GGA-PBE run on (1 1 0) rock-salt lithium chloride surface, 9.1 Å thick film finished: valence band maximum below the vacuum level = 6.68 eV
PBE+D3(BJ) run on γ-indium monoselenide, neutral Se vacancy (site 2 of 2), 28-atom supercell, In-rich conditions finished: formation energy = 1.25 eV
GGA-PBE run on (11-20) rhombohedral yttrium orthoaluminate surface in R-3c, No. 167, 10.5 Å thick film finished: conduction band minimum below the vacuum level = 2.40 eV
GGA-PBEsol run on cubic Be2MnCo in Fm-3m, No. 225 finished: length of lattice vector a = 5.248 Å, ρ = 6.062 g/cm^3, average nearest-neighbor distance ⟨dNN⟩ = 2.272 Å, minimum interatomic distance = 2.272 Å
r²SCAN run on Li4RhH4 in I4/m, O substituting for H, 1 in 16 finished: N(E) within ~0.4 eV of EF = 0.125 states/eV per atom
DFT-LDA run on Ge2CO2 in I-4m2, sheet, 1 layer (remark: doubtful: it includes the strain energy of another functional's geometry) finished: formation energy = -0.79 eV/atom
PBE+D3(BJ) run on 1T-HfSe2 in P-3m1, sheet, 1 layer finished: formation energy = -1.23 eV/atom
PBE+D3(BJ) run on trigonal HfTiSe4 in P-3m1, No. 164, Sb at the Ti position, 1/4 substitution finished: energy of substitution = 2.96 eV
PET-MAD-S 1.6 (machine-learned potential) run on orthorhombic CuIn4 in Ccce, No. 68 finished: bulk elastic modulus = 40 GPa
PBE+D3(BJ) run on monoclinic In4Ga3P6As in Cm, No. 8, Se at the P position (site 5 of 6), 1/12 substitution (remark: doubtful: it includes the strain energy of another functional's geometry) finished: energy of substitution = 0.24 eV
GGA-PBEsol run on MoAs in I41md finished: cell volume per atom = 15.9 Å³ per atom
GGA-PBEsol run on rhombohedral FeNiSi4 in R-3m, No. 166 finished: N(E) within ~0.2 eV of EF = 0.429 states/eV per atom
r²SCAN run on (1 1 0) B2 MgSc surface in Pm-3m, No. 221, 12.6 Å thick film finished: N(E) within ~0.2 eV of EF = 1.258 states/eV per atom
GGA-PBE run on monoclinic Ga3AlN4 in Pm, No. 6, C at the N position (site 1 of 4), with 6.25% carbon (remark: doubtful: the moment doesn't fit the electron count, so bands are partly filled on this k-mesh) finished: total magnetic moment per cell = 0.793 μ_B, highest spin magnetic moment among all atomic sites = 0.160 μ_B
PET-OMat-S (machine-learned potential) run on triclinic Zn3CdHg2S6 in P1, No. 1 finished: GH = 22.83 GPa, VRH Young's modulus = 60.59 GPa, frequency of the highest optical mode at Γ in the computed cell = 304.2 cm-1, formation energy referenced to the Cm phases of ZnHgS2 and ZnCdS2 = -0.203 meV/atom, Poisson's ratio (Hill) = 0.327, polycrystalline longitudinal sound velocity = 4.066 km/s
PW91 run on (10-10) trigonal Hf2ZrC3 surface in P-3m1, No. 164, 11.4 Å thick film finished: N(E) within ~0.2 eV of EF = 0.501 states/eV per atom